AM05 gives a neutral Pt vacancy (VPt) in BaNPt in P4<sub>2</sub>/mmc (24 atoms per supercell, pure elements as reference) (remark: doubtful: it includes the strain energy of another functional's geometry) a formation energy of 2.6 eV.
r2SCAN gives BaNbRhO6 in P312 a net magnetic moment of 0.2 μB/atom.
HSE06 gives ordered NbW<sub>0.5</sub>Mo<sub>0.5</sub>C<sub>2</sub> in P3m1 (remark: doubtful: it includes the strain energy of another functional's geometry) a formation energy of -0.2 eV/atom.
r2SCAN gives Cd<sub>3</sub>HgMg<sub>2</sub>Te<sub>6</sub> in P-4m2 a lattice constant a of 4.642 Å and a lattice constant c of 19.40 Å.
PET-OMat-S (machine-learned potential) predicts that a (010)-oriented As<sub>2</sub>Cr surface in Cmc2<sub>1</sub> (t<sub>film</sub> = 11.3 Å) has a surface energy of 0.7 J/m2.
WC gives a Pb atom occupying a Ba lattice site (PbBa) in BaCuScTe<sub>3</sub> in Cmcm (on 1 of 6 sublattice sites) (remark: doubtful: it includes the strain energy of another functional's geometry) a substitution energy of 3.4 eV.
PBEsol gives a (100)-oriented Mo<sub>5</sub>W<sub>7</sub> surface in C2/m (t<sub>film</sub> = 20.0 Å) a calculated band gap of 0.0 eV.
PBEsol gives Pd<sub>2</sub>Se<sub>3</sub> in R-3c a lattice constant a of 6.466 Å and a lattice constant c of 16.41 Å.